r²SCAN+rVV10 gives NiCu2GeP4 [I-4] a density of 4.59 g/cm³, an energy above competing phases of 248 meV/atom, a cohesive energy of 3.93 eV/atom and a states at Fermi level of 0.57 per eV per atom.
DFT (r2SCAN) gives Ac2O3 [P-3m1] a density of 9.09 g/cm³ and a cohesive energy of 6.71 eV/atom. In the lab, it shows a density of 9.19 g/cm³ (printed as specific gravity).
DFT (r2SCAN) gives V4CrGa3 [P4/mmm] a density of 6.74 g/cm³, an energy above competing phases of 119 meV/atom, a cohesive energy of 3.97 eV/atom and a states at Fermi level of 0.42 per eV per atom.
r²SCAN+rVV10 predicts that BiSb2S5 [C2] has a density of 5.05 g/cm³, an energy above competing phases of 16 meV/atom and a cohesive energy of 3.27 eV/atom.